Within r2SCAN-D4//ωB97X-D3(BJ), the gas-phase ligand exchange AlF3 + SnCl4 → AlClF2 + SnCl3F (remark: not checked against measurements) is found to have an enthalpy of reaction at 298 K of 49.9 kJ/mol.
Within HSE06 on r2SCAN+rVV10 geometries, a stack of 6 WS₂ monolayers in AbA BcB CaC BcB CaC BcB order (stacking order: bottom → top, anions: uppercase) (remark: not checked against measurements) is found to have a proportion of the valence-band-edge state localised in layer 6 from the bottom of 4 %, a conduction band minimum at K relative to the top vacuum level of -3.847 eV, a layer-projected weight of the conduction band minimum (CBM) on layer 1 from the bottom of 100 %, a layer-projected weight of the conduction band minimum (CBM) on layer 2 from the bottom of 0.00 %, a layer-projected weight of the conduction band minimum (CBM) on layer 3 from the bottom of 0.00 % and a layer-projected weight of the conduction band minimum (CBM) on layer 4 from the bottom of 0.00 %.
oxygen vacancy with incorporated nitrogen near the interface between amorphous HfO₂ and the amorphous InGa₃Zn₂O₈ beneath it (1.4 angstroms inside the InGa₃Zn₂O₈ (amorphous) from interface 1) was studied in HISS (remark: one site in one model; the glass itself may hold the carrier; the passivant doesn't stay bonded at the defect; includes a wider rearrangement of the stack; its depth differs with its charge; the same calculation in HSE06 missed its lab check), where its +5/+4 trap level above the valence band edge of amorphous InGa₃Zn₂O₈ equals 2.92 eV and its +4/+1 trap level above the valence band edge of amorphous InGa₃Zn₂O₈ equals 3.24 eV.
Within PBE0-D3(BJ) on r2SCAN+rVV10 geometries, the reaction P=O + H2 → P(H)-OH of one molecule with one P=O bond in borophosphosilicate glass (Si₂₈B₆P₄O₇₅, B:P:Si = 3:2:14) (at one 1.46 Å bond picked for a low transition state, with the attacked P bonded to O at 1.46, O at 1.55, O at 1.57 and O at 1.57 Å, and the double bond's O to 1 P) (remark: the glass is a bond-switching model) is found to have a calculated Γ-point band gap of the cell before the molecule is introduced of 7.81 eV, a calculated cell bandgap at the Γ point with the molecule adjacent, prior to reaction of 7.84 eV and a calculated HOMO–LUMO gap of the product cell at Γ of 7.80 eV.
Within transition-state theory on HSE06-D3(BJ)//r2SCAN+rVV10, the reaction TiCl4 → TiCl3* + Cl* (dissociative adsorption) on unfunctionalized a-InGaZnO₄ (simulation cell of area 1.16 nm²) (remark: r2SCAN+rVV10 missed its lab check on barriers; a lower path may exist; one patch of a glass that a learned potential made) is found to have a log10(k/s⁻¹) from the adsorbed state at 100 °C of 7.0, a log10(k/s⁻¹) from the adsorbed state at 200 °C of 8.2, a log10(k/s⁻¹) from the adsorbed state at 300 °C of 8.9 and a log10(k/s⁻¹) from the adsorbed state at 400 °C of 9.4.
Within PBEsol ΔSCF on r2SCAN+rVV10 geometries, a C atom (bonded to 4 C) of intact adsorbed tBuCOOH on bare Co(0001) (coverage 1.19 per nm²) (remark: not checked against measurements; the hole is probably overscreened in this small cell; a charge-transfer final state, so the main line may lie higher) is found to have a core-level C 1s binding-energy shift (relative to C bonded to 4 C in gaseous tBuCOOH, after adding the adsorbate-free surface's work function) of -0.19 eV.
Within PBEsol ΔSCF on r2SCAN+rVV10 geometries, a C atom (bonded to N and 2 C; one of 2 alike) of intact adsorbed benzotriazole on a-HfO₂ (6.7 OH/nm²) (surface concentration Γ = 0.84 nm⁻²) (remark: not checked against measurements; one small patch, and a learned potential made the glass) is found to have a core-level C 1s binding-energy shift (relative to C bonded to N and 2 C in gaseous benzotriazole, a mean over 2 such atoms) of -0.93 eV.
Ta on Si's site at the Si core of the 90° Shockley partial in SiC (space group F-43m) (Burgers vector 1/6⟨112⟩, line along ⟨110⟩, glide plane (111), core structure: glide set, with the double-period reconstruction, one defect per 12.3 Å of line) was studied in r2SCAN meta-GGA (remark: not checked against measurements), where its ε(+1/0) − E_VBM,bulk at the core equals 1.64 eV.
Ir interstitial in a-GeO₂ (in charge state +2, EF = (E_VBM + E_CBM)/2, averaged over the most favourable site per cell) was studied in r2SCAN meta-GGA (remark: not checked against measurements; a learned potential made the glass), where its solution energy with bulk iridium as the reference state equals 3.64 eV and its incorporation energy relative to an isolated Ir atom equals -3.47 eV.
cubic SrTiO₃ (Pm-3m) containing 6.2×10²⁰ cm⁻³ substitutional Ta on Ti sites (3.7% site fraction) (neutral dopants in a periodic supercell, undoped r2SCAN lattice parameters, without SOC) was studied in TASK on r2SCAN geometries (remark: the same calculation in HSE06 missed its lab check; forms that distort the whole host were lower), where its calculated energy gap change of the dopant-free host with an equal number of excess electrons in a homogeneous neutralizing background equals 0.059 eV, its conductivity effective mass of the undoped host with an equal electron concentration in jellium equals 0.746 m_0 and its unscreened Drude plasma energy with the dopants replaced by jellium at the same free-electron density equals 1.07 eV.
Within rev-vdW-DF2//r2SCAN+rVV10, the etch reaction NiF2(s) + 2 Hhfac(g) → Ni(hfac)2(g) + 2 HF(g) of bulk NiF2 (space group P42/mnm) (remark: only r2SCAN+rVV10 has a lab check's verdict; a structure isn't fully relaxed; another spin state is close in energy) is found to have a ΔE_overall per atom removed of 0.25 eV.
Within harmonic transition-state theory on RPBE//rev-vdW-DF2, the reaction MoO2(acac)2* → MoO(acac)2* + O* on Mo(110) precovered with 9.1 NH per nm² (1.75 nm² cell, acac: acetylacetonate) (remark: the layer has a lower arrangement that the search missed; the barrier may be too high, as the path starts above the reactants' lowest state; the layer rearranges into a higher form than its reference, and a lower one may exist; any barrier to entering the layer is left out; may be too fast, as any rise to the separated fragments isn't counted) is found to have a log10 of the unblocked reaction probability per gas-surface encounter at 300 °C (no blocking by the layer) of -23.6.
Within DFT (PBEsol), the band of the rock of CH3 bonded to Si (the highest in wavenumber of 3 such; 3 modes per cell) at the reacting site after the step SiMe3(NMe2) → SiMe3* + NMe2* on bare low-quartz SiO₂(0001) closed by Si-O-Si bridges (simulation cell of 1.4 nm²) (remark: not checked against measurements; the product may have lower forms) is found to have an infrared band strength per cell for out-of-plane polarisation of 73 km/mol.
Within r2SCAN ΔSCF, a Zn atom (with a share of the trapped electrons; neighbours O at 1.88 and 2.01 Å; nearest metal Ga at 2.34 Å; 1.53 Å from the defect) at an O vacancy (charge 0; the missing O was bonded to 2 Ga and 1 Zn; nearest metals Zn at 1.5 Å, Ga at 1.9 Å, Ga at 2.4 Å, Ga at 2.9 Å and Zn at 3.2 Å) in amorphous gallium zinc oxide with an atomic Ga:Zn ratio of 1:2 (remark: not checked against measurements; a learned potential made the glass; includes a lasting rearrangement of the glass) is found to have a Zn 2p core-level shift (CLS) from the mean Zn binding energy in the pristine film of 0.22 eV.
Within r2SCAN on r2SCAN+rVV10 geometries, the reaction Hf-O + H2S → Hf-SH + H-O of one molecule with one Hf-O bond in glassy HfSiO₄ (for one 1.97 Å Hf–O bond selected for low product energy, attacked Hf coordinated by 6 O, leaving O by 2 Hf, Hf–O–Hf angle 107°) (remark: the same calculation in r2SCAN+rVV10 missed its lab check on reaction energies; a learned potential made the glass; other bonds change too; the search is unsure in glasses with a metal; the attacked bond doesn't fully break) is found to have an energy of the product minus that of the free molecule plus the empty glass of -0.73 eV.
Within PBEsol on r2SCAN geometries, migration of the Mn interstitial in Nb (space group No. 229) (remark: not checked against measurements; a lower path may be missing; activation energies built on it missed their lab check) is found to have a migration barrier in all three dimensions of 0.12 eV.